Computed values

ordered Sn0.1Ge0.2Si0.7 in Imm2, neutral vacancy on the Ge sublattice (next to 2 Si and 2 Sn), 50-atom simulation cell; DFT (r2SCAN); mean outward displacement of first-shell atoms from the defect site: -0.279 angstrom; largest displacement of a host atom: 0.488 angstrom
4H-barium ruthenate, substitutional Fe impurity at the Ru site, 1 out of 8; DFT (r2SCAN); mean distance between the dopant and its 6 nearest neighbours: 2.027 angstrom
YScCS in R3m, (11-20) surface, 7.1 Å film; DFT (r2SCAN); average nearest-neighbor distance ⟨dNN⟩: 2.283 angstrom; extent of the slab's atomic coordinates along the surface normal: 5.824 angstrom; minimum interatomic distance: 2.112 angstrom
PdIn2, (111) slab, roughly 7 angstroms thick; DFT (PBEsol); electron work function: 4.18 eV
Mg2Al2Se3Te2 in P-3m1, two-dimensional (2D) nanosheet, 1 ML; r²SCAN+D3(BJ); cleavage energy: 0.25 J/m2
Ba3Au4 in R-3, neutral Ba vacancy, 28-atom cell; DFT (r2SCAN); DOS near EF (about ±0.4 eV): 0.471 states/eV per atom
RbKCd2As2 in P-3m1; MACE-MPA-0 (machine-learned potential); stiffness matrix element C44: 10.78 GPa; Poisson's ratio (Voigt–Reuss–Hill average): 0.267; polycrystalline P-wave velocity: 3.280 km/s; shear sound speed (polycrystalline): 1.849 km/s; Debye temperature from elastic constants: 192.4 K
WMo2Ge6 in Fmmm; MS1 (remark: doubtful: it includes the strain energy of another functional's geometry); ΔEf: -0.16 eV/atom
wurtz-stannite Cu2HgSiSe4, substitutional Fe impurity at the Si site, 1 out of 4; SCAN+rVV10 (remark: doubtful: it includes the strain energy of another functional's geometry); substitutional energy: 0.65 eV
In3Al2N3P2 in Cm, substitutional Zn impurity at the In site (site 2 of 3), 1 out of 9; DFT (PBEsol); substitutional energy: 0.01 eV
HfZr2Cu in P4/mmm, neutral Cu-on-Zr antisite, 32-atom cell; DFT (PBEsol); DOS near EF (about ±0.4 eV): 0.913 states/eV per atom
HfTiPt2Se8, substitutional Nb impurity at the Pt site (site 1 of 2) in a sheet, 1 out of 4; PBEsol+SOC; net magnetic moment of the simulation cell (spin only): 0.998 Bohr magnetons; maximum local spin moment: 0.330 Bohr magnetons; magnitude of the largest atomic orbital magnetic moment: 0.007 Bohr magnetons
Nb4AlC3 MAX phase; PBEsol+DMFT; maximum dynamically screened moment of a d shell in the paramagnetic state: 0.056 Bohr magnetons; largest instantaneous d-electron local moment: 1.695 Bohr magnetons
GaBP2 in Cmmm; DFT (PBEsol); bulk modulus B0: 106 GPa
Hf3Ti4C7 in R-3m; DFT (r2SCAN); ΔEf: -1.04 eV/atom
SrY3In2 in Pmc21, (110) surface, 9.3 Å film; BLYP (remark: doubtful: it includes the strain energy of another functional's geometry); surface energy: 0.76 J/m2
Pt3Ag in C2/m; HSE12; DOS near EF (about ±0.4 eV): 0.625 states/eV per atom
Cu2GeSSe2 in Imm2; PET-MAD-S 1.6 (machine-learned potential) (remark: without LO-TO splitting); top zone-centre optical mode: 299 1/cm
V4W5 in C2/m, (010) surface, t_film = 4.3 Å; DFT (r2SCAN); surface energy: 3.23 J/m2
CrWCN in P3m1; DFT (PBEsol); ΔEf: -0.38 eV/atom
V2AlN in P63/mmc, neutral Al-on-V antisite, 32-atom cell, from the pure elements; PET-MAD-S 1.6 (machine-learned potential); E_form: 1.02 eV
Sr4Nb3O10 in I4/mmm, substitutional Y impurity at the Sr site (9-fold site), 1 out of 8; DFT (PBEsol); DOS near EF (about ±0.4 eV): 0.277 states/eV per atom
HfRh2Ga in P4/mmm, neutral N interstitial, 32-atom simulation cell; HSE12s; DOS near EF (about ±0.4 eV): 0.298 states/eV per atom
Ga2GeS in I-42d, (110) surface, t_film = 15.8 Å; DFT (r2SCAN); ionization potential (IP): 5.14 eV